DFT results

formula	symmetry	case	functional	remark	result
amorphous multicomponent oxide with In, Ga and Zn cations in a mole ratio of 3:1:2	-	O atom (bonded to 2 In and 1 Zn; 2.62 Å from the defect) at an O vacancy (charge 0; the missing O was bonded to 2 In, 1 Ga and 1 Zn; nearest metals In at 1.7 Å, Ga at 1.8 Å, In at 2.7 Å, Zn at 2.7 Å and Ga at 3.6 Å)	HSE06 on r2SCAN geometries	such values missed their lab check; a learned potential made the glass	quadrupole coupling C_Q of ¹⁷O 4.48 MHz
3C-silicon carbide	No. 216	point defect Cu_Si, 3C polytype, charge 0, spin 3/2, about Td symmetry, nucleus: Si with 4 C at 1.86 to 1.89 Å, 3.09 Å from the atom with the most spin, mean of 12 alike	DFT-HSE06	the isotropic part lacks core polarization	principal ²⁹Si hyperfine value (smallest in size) 3.79 MHz; principal ²⁹Si hyperfine value (middle in size) 5.10 MHz; principal ²⁹Si hyperfine value (largest in size) 5.27 MHz
(0001)-oriented hexagonal La₂O₃ with a hydroxylated surface carrying 10.0 OH sites per nm²	-	O atom (in C6H17HfN2O; bonded to H and Hf, and to La of the surface; accepting an H bond from O) of the adsorbed product of the step O-Hf(NEtMe)3* + H2O → O-Hf(NEtMe)2(OH)* + HNEtMe (earlier: Hf(NEtMe)4 binds at O-H and loses NEtMe as HNEtMe), adsorbed at a surface density of 0.83 × 10¹⁴ per cm²	r2SCAN ΔSCF on r2SCAN+rVV10 geometries	its lab check passed, but had no case like this; one of several forms of this termination; the surface is metastable, as it has a lower form; the substrate's O line converged slowly; the product may have lower forms	initial-state part of the O 1s shift (relative to the substrate's own line) 1.30 eV
amorphous In-Zn oxide (In:Zn = 1:2)	-	O atom (bonded to 1 In and 3 Zn at 1.92 to 2.22 Å), defect-free, quenched sample 6	r2SCAN with semicore states	such values missed their lab check; a learned potential made the glass	quadrupole coupling C_Q of ¹⁷O -2.03 MHz
the reaction HCOOH* → CHOH* + O* on Ru(0001) precovered with 5.9 O per nm²	-	1.02 nm² cell	r2SCAN+rVV10//rev-vdW-DF2	the same calculation in rev-vdW-DF2 missed its lab check on clean surfaces' barriers; the barrier may be too high, as the path starts above the reactants' lowest state; any barrier to entering the layer is left out	energy of the transition state relative to the gas-phase reactant 0.02 eV
free-standing HfO₂ slab (parent phase: polar orthorhombic Pca21, orientation: (011), cation layers: 8)	-	polar axis: c, cell area: 37 Å², adsorbed H₂O: 2 per face, H⁺ moved from positive to negative face: 1	one-shot HSE06 on r2SCAN+rVV10 orbitals and geometries	not checked against measurements; the bare film is only metastable; sensitive to the arrangement of H	change in ionisation energy from the bare film (from the bulk band edge, mean of both faces) 0.40 eV
alpha-gallium nitride	-	(Fe_Ga + Liᵢ) complex, charge 0, spin 2, about Cs symmetry, nucleus: Li with 3 N at 1.89 to 1.98 Å, 1 Fe at 2.33 Å and 5 Ga at 2.34 to 2.45 Å, part of the defect, 2.33 Å from the atom with the most spin	PBEsol on HSE06 geometries	-	isotropic ⁷Li hyperfine coupling a -0.40 MHz; axial ⁷Li hyperfine coupling b (A∥ = a + 2b) 1.90 MHz; quadrupole coupling eQVzz/h of ⁷Li -0.26 MHz; net spin on the atom (in its Voronoi cell) 0.001 electrons
aqueous [Co(H3SiO4)2(H2O)4]⁺	-	octahedral, singlet, ligand bound by 2 O, protonated at O ×6; ligand, in any protonation state: silicate	ωB97M-V/SMD//B3LYP-D4 with no outer waters	-	intrinsic atomic orbital charge on Co 1.50 e; mean intrinsic atomic orbital charge per H3SiO4 ligand -0.59 e; mean intrinsic atomic orbital charge per water ligand 0.17 e; intrinsic atomic orbital charge on the most positive H 0.446 e
amorphous In-Ga-Zn oxide (In:Ga:Zn = 1:2:1)	-	metal with a share of the trapped electrons at interstitial H (charge -1; with two electrons trapped on metals)	LAK on r2SCAN geometries	such values missed their lab check, which had only other elements; a learned potential made the glass; some sites may ionize in a larger cell; most sites include a lasting rearrangement of the glass; most sites are probably less stable than at charge +1	size of the quadrupole coupling C_Q of ¹¹⁵In (mean over 27 sites where that is In) 347 MHz; size of the quadrupole coupling C_Q of ¹¹⁵In (lowest of 27 sites where that is In) 206 MHz; size of the quadrupole coupling C_Q of ¹¹⁵In (highest of 27 sites where that is In) 532 MHz; scatter (1σ) of the size of the quadrupole coupling C_Q of ¹¹⁵In (over 27 sites where that is In) 78 MHz; size of the quadrupole coupling C_Q of ¹¹⁵In (mean over the 9 sites where it's bonded to 3 O) 381 MHz; size of the quadrupole coupling C_Q of ¹¹⁵In (mean over the 13 sites where it's bonded to 4 O) 324 MHz
WCl₆ + CH₃C(O)OH → W(CH₃C(O)O)Cl₅ + HCl (protonolysis, gas phase)	-	-	ωB97X-D3(BJ)	-	W-O distance (new bond in the first product) 1.84 Å; W-O Mayer bond order (new bond in the first product) 1.21; Hirshfeld charge on the W in the first product 0.63 e; H-Cl distance (new bond in the second product) 1.28 Å; H-Cl Mayer bond order (new bond in the second product) 0.99
diffusion of the pair of substitutional B and a vacancy on Si sites along the (114)[1-10] symmetric tilt grain boundary in C11b MoSi2	-	-	DFT-r2SCAN	not checked against measurements	segregation energy from the same defect in bulk MoSi2 (negative if bound) -3.44 eV
O_i near the m-HfO₂(001)/a-SiO₂ interface	-	5.2 Å into amorphous SiO₂ from interface 2, bonded to 1 O + 2 Si at charge +1 and to 2 Si at charge -2	DFT-HSE06	one site in one model; shallow levels aren't counted; the defect moves or rebonds away from this site	stable charge with the Fermi level at the VBM of monoclinic HfO2 0.00 e; stable charge with the Fermi level at the CBM of monoclinic HfO2 -2 e
HfS2 (P-3m1) with P on 1.04% of the S sites (3.1×10²⁰ cm⁻³)	-	layered bulk crystal, periodic neutral dopants, pristine r2SCAN+rVV10 cell, no SOC	TASK on r2SCAN+rVV10 geometries	not checked against measurements	band velocity relative to the undoped band's (corrected for the array's band folding, valence band, at the level that one hole per dopant would reach) 0.95; spectral weight kept by the unfolded band (valence band, at the level that one hole per dopant would reach) 82 %; share of the band on P (valence band, at the level that one hole per dopant would reach) 5.1 %; share of the band on the replaced atom before doping (valence band, at the level that one hole per dopant would reach) 1.0 %
missing Si atom close to the Si₂N₂O/Si(001) heterointerface	-	2.1 Å into Si from interface 2, 4-fold Si-coordinated site	DFT-HSE06	one site in one model	net spin moment (charge state -1) 1 μB; shortest distance across the vacancy, Si-Si (charge state -1) 2.50 Å; largest Hirshfeld spin of one atom, on Si (charge state -1) 0.34 μB
exchange reaction RhF₆(g) + Al(C₂H₅)₃(g) → Rh(C₂H₅)F₅(g) + Al(C₂H₅)₂F(g)	-	-	ωB97X-D3(BJ)	a species has a lower, rearranged form; a species is a high-lying quartet, not what would really form	Rh-C distance (new bond in the first product) 2.31 Å; Rh-C Mayer bond order (new bond in the first product) 0.56; Hirshfeld charge on the Rh in the first product 0.84 e
gas-phase oxidative addition RhCp + HF → RhHCpF	-	-	ωB97X-D3(BJ)	-	activation entropy at 298 K and 1 bar (from separated reactants, singlet path) -130.6 J/(mol K); zero-point contribution to the activation enthalpy (from separated reactants, singlet path) -2.8 kJ/mol
breakdown of CH₃NC(CH₃)(O)NCH₂ already adsorbed on cobalt (0001) into CH₃NC(CH₃)O* and CH₂N*	-	-	r2SCAN+rVV10//rev-vdW-DF2	not checked against measurements	reaction energy (each species adsorbed separately) -1.31 eV
gaseous LaH(NEtMe)2	-	name: bis(ethylmethylamido)hydridolanthanum	ωB97M-V without VV10//ωB97X-D3(BJ)	not checked against measurements	mean static electronic polarizability 22.7 Å³
SnS₂ monolayer capped by PtSSe (S-Pt-Se from the bottom), with the cap layer shifted 1/6 of the long in-plane cell diagonal from AbC CaB stacking	-	stacking written bottom to top (capitals = anions), both layers on one strained lattice, AbC AbC at 1/3	r2SCAN+rVV10	not checked against measurements	energy relative to AbC AbC stacking 59.54 meV per unit cell; interlayer spacing between the facing atomic planes 3.410 Å; electrostatic potential step (vacuum above minus below) 643.2 mV
amorphous multicomponent oxide with In, Ga and Zn cations in a mole ratio of 2:1:2	-	Zn atom (bonded to 4 O; 3.54 Å from the defect) at interstitial H (charge +1; as a hydroxyl; nearest metals Zn at 2.5 Å, Zn at 2.6 Å, In at 2.8 Å, In at 2.8 Å and In at 3.2 Å)	HSE06 on r2SCAN geometries	such values missed their lab check; a learned potential made the glass; includes a lasting rearrangement of the glass	quadrupole coupling C_Q of ⁶⁷Zn 21.9 MHz
gas-phase dissociation W(CO)5(NMe3)⁻ → W(CO)5⁻ + NMe3	-	-	ωB97M-V//ωB97X-D3(BJ)	not checked against measurements	dissociation energy at 0 K 0.13 eV
Ta substituting for Ni at the Σ9 (221)[1-10] symmetric tilt grain boundary in CsCl-type NiAl	-	1.35 solute atoms per nm²	DFT-r2SCAN	not checked against measurements; a lower structure may exist	segregation energy from the same sort of site in bulk NiAl (negative if bound) (most stable site) -1.44 eV
monoclinic ZrO2	P21/c	N on O's site next to Y on Zr's site, charge +3, at a 3-fold site of O, C1 symmetry, atom: the defect's N, with 2 O and 2 Zr as neighbours	DFT-r2SCAN	-	single-atom (Einstein) wavenumber (stiffest axis, with all other atoms held) 915 cm-1; single-atom (Einstein) wavenumber (middle axis, with all other atoms held) 753 cm-1; single-atom (Einstein) wavenumber (softest axis, with all other atoms held) 306 cm-1
[Cd(C₂H₃O₂)₂(H₂O)₃] in water	-	distorted octahedral, singlet, ligand bound by 3 carboxyl O; ligand, in any protonation state: acetate	B3LYP-D4/C-PCM with no outer waters	-	shortest bond length from Cd to the ligand's carboxyl O 2.250 Å; longest bond length from Cd to the ligand's carboxyl O 2.364 Å; shortest bond length from Cd to water 2.372 Å; longest bond length from Cd to water 2.418 Å